Calculated properties

## Sc₂Zr₃N₄ (101̄0) in P3̄m1, film thickness 11.1 Å
PBEsol results
E_vac − EF: 3.50 eV

## HfZr₃S₆ in C2/m, Te at the S position (site 2 of 2), site fraction 1/18
PBEsol results
remark: doubtful: the cells may differ in a second way, such as a distortion that only some of them made, so their differences needn't come from the stated change
electronic DOS in a window of about ±0.4 eV centered on the Fermi energy: 0.356 states/eV per atom